Simulation summary

the reaction Co(Me-amd)2* → Co(CH3NC(CH3)NCH2)(Me-amd)* + H* on Co/Si-terminated CoSi(100) precovered with 14.1 Si per nm² (1.56 nm² cell, Me-amd: N,N'-dimethylacetamidinate) was studied in r2SCAN+rVV10//rev-vdW-DF2 (remark: the same calculation in rev-vdW-DF2 missed its lab check on clean surfaces' barriers; the surface itself rearranges; the clean surface was searched harder than the layer; the slab's lower magnetic state isn't used; may be bound too weakly, as this method favours another spin; it binds differently on the clean surface), where its difference in gas-referenced transition-state energy between the covered and clean surfaces (covered − clean) equals 1.91 eV.
the reaction Mo((CH3)3CN)2(N(CH3)2)2* + O* → Mo(CH3C(CH2)(CH3)N)((CH3)3CN)(N(CH3)2)2* + OH* on Mo(321) precovered with 7.8 O per nm² (supercell area of 1.67 nm²) was studied in r2SCAN+rVV10//rev-vdW-DF2 (remark: the same calculation in rev-vdW-DF2 missed its lab check on clean surfaces' barriers; the layer rearranges into a higher form than its reference, and a lower one may exist; the clean surface's cell may differ in width), where its difference in gas-referenced transition-state energy between the covered and clean surfaces (covered − clean) equals 2.08 eV.
the reaction Si2Cl6* → SiCl2SiCl3* + Cl* on Si-terminated PtSi(011) (axes b < a < c) precovered with 3.8 PF3 per nm² (supercell area of 1.58 nm²) was studied in RPBE//rev-vdW-DF2 (remark: the layer has a lower arrangement that the search missed; the surface itself rearranges; DFT didn't follow the whole path; it binds differently on the clean surface), where its difference in gas-referenced transition-state energy between the covered and clean surfaces (covered − clean) equals 1.91 eV.
Within optB88-vdW//rev-vdW-DF2, the reaction TiF4* → TiF3* + F* on Al-terminated Al3Ti(110) precovered with 5.7 C2H5 per nm² (1.4 nm² cell) (remark: the same calculation in rev-vdW-DF2 missed its lab check on clean surfaces' barriers; the barrier may be too high, as the path starts above the reactants' lowest state; the saddle has no imaginary mode on a rigid slab; the layer rearranges into a higher form than its reference, and a lower one may exist) is found to have a difference in gas-referenced transition-state energy between the covered and clean surfaces (covered − clean) of 1.40 eV.